Calculated properties

- Sc1 Zn2 Zr1 (space group No. 225), neutral Sc vacancy (V(Sc)), 32-atom cell, from the pure elements: DFT-LDA (remark: doubtful: it includes the strain energy of another functional's geometry) formation energy 2.83 eV
- EuAg5 (space group P6/mmm), Hf substituting for Eu, 1 in 6: r2SCAN meta-GGA (remark: doubtful) substitutional energy 2.74 eV
- Br1 Cl2 Cs2 I1 Pb1 (space group No. 42): BEEF-vdW enthalpy of mixing ΔH_mix from the I4/mmm end members Cs2PbCl2Br2 and Cs2PbCl2I2 2.046 meV atom⁻¹
- Fr2 I6 Th1 (space group No. 164), (10-10) facet, 21.8 Å film: rev-vdW-DF2 VBM depth below vacuum 5.73 eV
- Cd2ZnS2Te (space group Imm2): r2SCAN meta-GGA volume 26.3 Å3/atom
- Mn1 Ni1 S1 Te1 (space group No. 160), neutral Mn-on-Te antisite (Mn(Te)), 28-atom cell, from the pure elements: DFT-LDA (remark: doubtful: it includes the strain energy of another functional's geometry) formation energy 2.62 eV
- Cu1 Ga1 Zn3 (space group No. 63), (010) facet, 5.7 Å film: HISS work function φ 3.98 eV
- IrO2 (space group P42/mnm), (100) surface, 9.0 Å film: PET-OMat-S (machine-learned potential) surface energy σ 1.80 J m⁻²
- In1 Lu2 Ni2 (space group No. 127), (100) facet, 10.8 Å film: r2SCAN meta-GGA average nearest-neighbor distance ⟨d_NN⟩ 2.628 Å, separation of the film's two opposite outermost atomic planes 9.528 Å, shortest interatomic distance 2.470 Å
- 6H-BaRuO3 (space group No. 194), As at the O position (As(O)) (site 1 of 2), 1 in 18: DFT (PBEsol) density of states N(E) averaged over approximately E_F ± 0.4 eV 0.650 states/eV per atom
- matlockite-type BiOCl, 2D slab, 2 layers: PBE0@PBE calculated smallest direct gap 5.049 eV [measured: bulk BiOCl (P4/nmm): smallest direct gap 3.5 eV (298 K, optical absorption)]
- Hf2 Zn1 (space group No. 139): r2SCAN meta-GGA lattice constant a 3.231 Å, cell length c 11.22 Å [measured: a = 3.25, c = 11.21 Å (MoSi2 type)]
- Co3 Fe1 Pd4 Pt1 (space group No. 8): EAM (force field) B_0 201 GPa
- AgGaSeTe (space group I212121), Cd substituting for Ga, 1 in 8: DFT-LDA calculated E_LUMO − E_HOMO 0.000 eV
- RbLiZnO2 (space group I-4m2), (100) surface, 7.0 Å film: r2SCAN meta-GGA VBM depth below vacuum 4.53 eV
- C5 Ca4 Fe1 Mn2 (space group No. 12): PET-OMat-S (machine-learned potential) volume 16.5 Å3/atom